Simulation summary

r2SCAN+D3(BJ)-ATM run on dolerophanite (Cu2SO5), P-for-O substitution (site 3 of 4), 1 out of 20 finished: net spin moment of the cell = 5 μB, largest spin moment on one atom = 0.693 μB
LDA run on In4P3As [I212121], Ge substituting for As, 1 in 4 (remark: doubtful) finished: net spin moment of the cell = 0.004 μB, largest spin moment on one atom = 0.000 μB
r2SCAN+rVV10 run on B3 AlSb, vanadium-for-Al substitution, 1 out of 16 finished: net spin moment of the cell = 2 μB, largest spin moment on one atom = 2.165 μB
HSE06 run on AlCrTi4N2 [P-6m2], neutral vacant Al site, supercell of 32 atoms finished: net spin moment of the cell = 15.45 μB, largest spin moment on one atom = 3.328 μB
PBEsol run on cubic perovskite MnTlCl3 [Pm-3m], O-for-Cl substitution, 1 out of 18 finished: net spin moment of the cell = 1 μB, largest spin moment on one atom = 4.227 μB
PBEsol run on Hg3ZnTe4 [R3m], V substituting for Zn, 1 in 4 finished: net spin moment of the cell = 2.926 μB, largest spin moment on one atom = 2.414 μB
HSE06 run on InNaCs2H6 [Fm-3m], neutral vacant Cs site, supercell of 40 atoms (remark: doubtful) finished: net spin moment of the cell = 0.250 μB, largest spin moment on one atom = 0.005 μB
LDA run on stannite SnZnCu2Se4, Mn-for-Cu substitution, 1 out of 8 (remark: doubtful: the moment doesn't fit the electron count, so bands are partly filled on this k-mesh) finished: net spin moment of the cell = 4.519 μB, largest spin moment on one atom = 4.299 μB
r2SCAN run on hexagonal GaInO3, vanadium-for-Ga substitution, 1 out of 6 finished: net spin moment of the cell = 1.966 μB, largest spin moment on one atom = 1.557 μB
PBEsol run on CuNi2Ru [Cm], Ag-for-Cu substitution, 1 out of 9 (remark: doubtful: two programs disagree under PBEsol) finished: net spin moment of the cell = 6.117 μB
LDA run on MgCd2Cl6, neutral Cl vacancy (next to 3 Cd) in a sheet, 27-atom cell finished: net spin moment of the cell = 1 μB, largest spin moment on one atom = 0.120 μB
LDA run on Zn4Se3Te [I-42m], neutral antisite Zn on the Te sublattice, supercell of 32 atoms (remark: doubtful: a missing or small moment may come from starting with too little spin, or none) finished: net spin moment of the cell = 0.000 μB, largest spin moment on one atom = 0.000 μB
MS-PBEl run on rhombohedral BiFeO3 [R3c], Y substituting for Bi, 1 in 8 finished: net spin moment of the cell = 0.000 μB, largest spin moment on one atom = 3.922 μB
r2SCAN+rVV10 run on AgYOSe [R-3m], Cl-for-Se substitution, 1 out of 8 (remark: doubtful: the moment doesn't fit the electron count, so bands are partly filled on this k-mesh) finished: net spin moment of the cell = 0.706 μB, largest spin moment on one atom = 0.054 μB
r2SCAN run on CoMn2O6, neutral antisite Co on the Mn sublattice in a sheet, supercell of 27 atoms (remark: not the ground state; doubtful: two programs disagree under PBEsol) finished: net spin moment of the cell = 19 μB
r2SCAN run on FeLaO3 [Imma], S-for-O substitution (5-fold site), 16.7% S doping finished: net spin moment of the cell = 9.991 μB, largest spin moment on one atom = 3.974 μB
r2SCAN+D3(BJ) run on RhCuLi2O4 [P2/m], neutral vacant Rh site, supercell of 32 atoms finished: net spin moment of the cell = 5 μB, largest spin moment on one atom = 0.790 μB
r2SCAN run on Mn3O4 [I41/a], neutral O vacancy, 28-atom cell finished: net spin moment of the cell = 12 μB, largest spin moment on one atom = 4.484 μB
HSE12 run on MoVO5 [P4/n], Fe-for-Mo substitution, 1 out of 4 finished: net spin moment of the cell = 4 μB, largest spin moment on one atom = 3.881 μB
PBEsol run on Bi2MgO6 [P4_2/mnm], Au-for-Mg substitution, 1 out of 4 (remark: doubtful) finished: net spin moment of the cell = 0.408 μB, largest spin moment on one atom = 0.144 μB
LDA+U run on CsH4MnO2F4 [C2/c], neutral vacant H site (site 2 of 2), supercell of 24 atoms finished: net spin moment of the cell = 7 μB, largest spin moment on one atom = 3.749 μB
rVV10 run on GeS2 [P4_2/nmc], Ta-for-Ge substitution, 1 out of 8 (remark: doubtful) finished: net spin moment of the cell = 0.111 μB, largest spin moment on one atom = 0.034 μB
rev-vdW-DF2 run on Zn3Mg2SSe4 [R3m], Bi-for-Mg substitution (site 2 of 2), 1 out of 8 finished: net spin moment of the cell = 0.926 μB, largest spin moment on one atom = 0.323 μB
PBEsol run on SrAgBiSe3 [P21/m], Sn substituting for Bi, 1 in 4 (remark: doubtful) finished: net spin moment of the cell = 0.147 μB, largest spin moment on one atom = 0.026 μB
r2SCAN+D3(BJ)-ATM run on Ga3P2As [P6_3mc], Hg-for-Ga substitution (next to 1 As and 3 P), 1 out of 24 (remark: doubtful: the moment doesn't fit the electron count, so bands are partly filled on this k-mesh) finished: net spin moment of the cell = 0.520 μB, largest spin moment on one atom = 0.069 μB
r2SCAN+D4 run on InHS [P-1], Sb-for-S substitution, 1 out of 8 finished: net spin moment of the cell = 1 μB, largest spin moment on one atom = 0.236 μB
vdW-DF2 run on tetragonal zircon VBiO4, Co-for-Bi substitution, 1 out of 8 finished: net spin moment of the cell = 4 μB, largest spin moment on one atom = 2.874 μB
r2SCAN run on Cd5HgS2Te4 [P3m1], Bi substituting for Te (site 4 of 4), 1 in 12 (remark: doubtful: the moment doesn't fit the electron count, so bands are partly filled on this k-mesh) finished: net spin moment of the cell = 0.556 μB, largest spin moment on one atom = 0.130 μB
r2SCAN run on Bi2MnS4 [I4_1/amd], Ag-for-Mn substitution, 1 out of 4 finished: net spin moment of the cell = 4 μB, largest spin moment on one atom = 4.351 μB
r2SCAN+D3(BJ) run on SnCu2BaS4 [P3_121], Br-for-S substitution (site 1 of 2), 1 out of 12 finished: net spin moment of the cell = 0.999 μB, largest spin moment on one atom = 0.139 μB
HLE16 run on Al5InAsSb5 [P3m1], Cd-for-Al substitution (site 1 of 5), 1 out of 20 (remark: doubtful: the moment doesn't fit the electron count, so bands are partly filled on this k-mesh) finished: net spin moment of the cell = 0.554 μB, largest spin moment on one atom = 0.088 μB
HSE06 run on orthorhombic perovskite ScYO3, Te-for-Sc substitution, 1 out of 8 finished: net spin moment of the cell = 1 μB